Calculated properties

orthorhombic ScAlN₂(010) [wurtzite (10-10)] on a rock-salt CdO(100) substrate by r2SCAN+rVV10 with HSE06 band edges => valence offset (film less substrate) 1.01 eV, conduction offset (film less substrate) 4.34 eV